Computed values

At the r2SCAN+rVV10 with HSE06 band edges level, PdS<sub>2</sub>(001) covered by Zr<sub>3</sub>Ge(100) (remark: this method failed a lab check: a barrier's change between two metals on one substrate) shows an electron barrier of 0.33 eV and a hole barrier of 0.58 eV.

At the r2SCAN+rVV10 level, LaCu<sub>2</sub>(10-10) deposited on PtAl(110) shows a work of separation of 3.54 J/m², a shortest distance across of 2.35 Å and a contact potential of -0.74 eV.

According to r2SCAN with HSE06 band edges, ZrNi2Si2 on InP(001) (remark: this method failed its lab check) has an electron barrier of 0.44 eV and a hole barrier of 0.90 eV.

According to a dielectric-dependent hybrid with spin–orbit coupling, the BaZr<sub>0.75</sub>Sn<sub>0.25</sub>O<sub>3</sub>/LaInO<sub>3</sub> interface, coherently strained to (001)-oriented BaZr<sub>0.75</sub>Sn<sub>0.25</sub>O<sub>3</sub> has a hole barrier from the first layer into the second of -0.361 eV, a theoretical first layer's gap of 5.434 eV and a theoretical second layer's gap of 4.679 eV.

At the r2SCAN+rVV10 with HSE06 band edges level, As<sub>2</sub>O<sub>5</sub>(110) on P(010) shows a valence offset (film less substrate) of -3.06 eV and a conduction offset (film less substrate) of 0.33 eV.

According to r2SCAN with HSE06 band edges, a LaIr<sub>2</sub> contact to InGaP<sub>2</sub>(110) (remark: this method failed its lab check) has an electron barrier of 0.59 eV and a hole barrier of 1.15 eV.

According to r2SCAN+rVV10, P-4m2 InGaP2(112) [zincblende (110)] on F-43m AlP(110) (remark: not checked against measurements) has a valence offset (film less substrate) of 0.68 eV and a conduction offset (film less substrate) of 0.18 eV.

At the r2SCAN with HSE06 band edges level, Nb on CdS(000-1) (remark: this method failed a lab check: a barrier's change between two contacts on one III–V crystal; this method failed a lab check: a barrier's change between two nitrides or other such compounds on Si or Ge) shows an electron barrier of 0.22 eV and a hole barrier of 1.95 eV.

According to r2SCAN with HSE06 band edges, a HfGa<sub>2</sub> contact to 4H-SiC(000-1) (remark: this method failed its lab check) has an electron barrier of 1.54 eV and a hole barrier of 1.60 eV.

According to r2SCAN, a Ni<sub>2</sub>P contact to AlN(10-10) has an interface energy of 1.99 J/m².

According to r2SCAN+rVV10 with HSE06 band edges, a ZrSe<sub>3</sub>/InSe van der Waals heterostructure has an electron barrier from the lower sheet into the upper of -0.479 eV.

According to r2SCAN+rVV10, ThSe(100) deposited on ThOTe(001) has a shortest distance across of 3.25 Å and an interface dipole of -1.74 eV.

According to r2SCAN+rVV10, AlF<sub>3</sub>(01−12) with an Ir(111) overlayer (remark: this method failed a lab check: a work of adhesion's change between two substrates) has a work of separation of 0.42 J/m², a work of adhesion (at most twice the metal's surface energy) of 0.42 J/m² and a contact angle of 149 degrees.

At the r2SCAN+rVV10 level, Nb(110) deposited on RhF<sub>3</sub>(10-11) shows a shortest distance across of 2.11 Å and an interface dipole of -0.94 eV.

At the r2SCAN+rVV10 level, ε-ZnO₂H₂(001) grown on cubic Rb₂PtCl₆(100) shows a work of separation of 0.32 J/m², a shortest distance across of 2.51 Å and an interface dipole of 1.88 eV.

According to r2SCAN+rVV10, ZrB<sub>12</sub>(100) deposited on SrO(100) has a shortest distance across of 1.51 Å and an interface dipole of 3.92 eV.